DFT results

non-crystalline ZrF4, reaction Zr(acac)4* → Zr vacancy + Zr(acac)4(g) at a top Zr atom (originally bonded to 6 F), surface area of 1.39 nm² per cell; rev-vdW-DF2//r2SCAN+rVV10 (remark: not checked against measurements; a state may be metastable; crowded by its periodic images; one site of one small amorphous model); energy required for desorption of the etch product 1.98 eV
six-coordinate site of α-AlF3(01-12), reaction Al(HCOO)2* + F* → Al vacancy + AlF(HCOO)2(g) at a top Al atom (originally bonded to 6 F), surface area of 1.92 nm² per cell; RPBE//r2SCAN+rVV10 (remark: not checked against measurements; a state may be metastable); energy required for desorption of the etch product 3.47 eV
fluorinated ZnO(10-10) in the wurtzite structure, 11.9×10¹⁴ F/cm², reaction Zn(acnac)2* → Zn vacancy + Zn(acnac)2(g) (acnac = 4-iminopent-2-en-2-olate) at a top Zn atom (originally bonded to 4 F and 1 O), surface area of 1.34 nm² per cell; ωB97M-V//r2SCAN+rVV10 (remark: not checked against measurements; the surface is metastable, as it has a lower form); energy required for desorption of the etch product 3.04 eV
fluorinated rutile SnO2(110), with 9.3 F per nm², reaction Sn(C2H5)2* + 2 F* → Sn vacancy + SnF2(C2H5)2(g) at a top Sn atom (originally bonded to 5 O and 1 F), 1.29 nm² cell; RPBE//r2SCAN+rVV10 (remark: not checked against measurements; a state may be metastable; sensitive to the slab's thickness); energy required for desorption of the etch product 0.90 eV